DFT results

Tl<sub>2</sub>Cu<sub>2</sub>HfS<sub>4</sub> in C2/m, (010) face, 5.6 Å thick
functional: GGA-PBEsol
surface energy σ: 0.58 J m⁻²

La<sub>2</sub>PtPd<sub>2</sub> in Immm, (001) face, 8.0 Å thick
functional: r²SCAN+rVV10
surface energy σ: 1.59 J m⁻²

LiTl in Pm-3m, (110) face, 21.7 Å thick
functional: LDA
remark: doubtful: it includes the strain energy of another functional's geometry
surface energy σ: 0.59 J m⁻²

ScPt<sub>2</sub>Zn in P6<sub>3</sub>/mmc, (11-20) face, 10.6 Å thick
functional: r²SCAN+SOC
remark: doubtful: it includes the strain energy of another functional's geometry
surface energy σ: 1.55 J m⁻²